HfSnS4 (P-3m1, trigonal) was studied in rVV10, where its V/N equals 23.2 A^3/atom.
Within SG4, LiZrNiIn (P-43m, cubic) is found to have a V/N of 16.3 A^3/atom.